gallium phosphide, interstitial H atom (H_i), charge 0, spin 1/2, about C3v symmetry, nucleus: P with 4 Ga at 2.36 to 2.37 Å, 2.37 Å from the atom with the most spin, mean of 3 alike by HSE06 (remark: this charge is never the stable one; the isotropic part lacks core polarization) => principal ³¹P hyperfine value (smallest in size) 63.1 MHz, principal ³¹P hyperfine value (middle in size) 65.1 MHz, principal ³¹P hyperfine value (largest in size) 98.2 MHz
α-quartz SiO2 (P3221), P on Si's site next to P on Si's site, charge +1, spin 1/2, about C1 symmetry, nucleus: P with 4 O at 1.50 to 1.55 Å, part of the defect, 3.19 Å from the atom with the most spin by HSE06 (remark: this charge is never the stable one; the isotropic part lacks core polarization) => principal ³¹P hyperfine value (smallest in size) 26.2 MHz, principal ³¹P hyperfine value (middle in size) 27.2 MHz, principal ³¹P hyperfine value (largest in size) 50.1 MHz
indium phosphide, vacancy-vacancy pair (v_P–v_In), charge -1, spin 1/2, about C3v symmetry, nucleus: P with 4 In at 2.53 to 2.58 Å, 2.53 Å from the atom with the most spin, mean of 3 alike by HSE06 (remark: this charge is never the stable one; the isotropic part lacks core polarization) => principal ³¹P hyperfine value (smallest in size) 21.8 MHz, principal ³¹P hyperfine value (middle in size) 23.1 MHz, principal ³¹P hyperfine value (largest in size) 52.6 MHz